Calculated properties

At the PBEsol level, tetragonal Sc6InAgZn4 in I4/mmm shows a lowest ω_opt(Γ) (< 0 if imaginary) of 52.22 cm^-1.
At the r2SCAN level, tetragonal Mg2SnSiN4 in I-42m (uniaxial strain ∥ [100]: -4.5%, transverse dimensions constant) shows a nearest-neighbor distance averaged over all atoms of 1.856 Å, a shortest center-to-vertex distance in the Sn coordination polyhedron of 2.057 Å and a longest Sn–X distance (X = first-shell neighbor) of 2.057 Å.
At the SevenNet-l3i5 (machine-learned potential) level, orthorhombic Ta5V in Cmmm (+2.25% biaxial strain parallel to (010)) shows a cell volume per atom of 18 A^3/atom.
At the PET-MAD-S 1.6 (machine-learned potential) level, tetragonal Al2TeSe4 in I4/m (+1% biaxial strain parallel to (001)) shows an energy difference ΔE with respect to the unstrained lattice of 0.653 meV/atom and an avg. in-plane stress (+ = tension) of 0.378 GPa.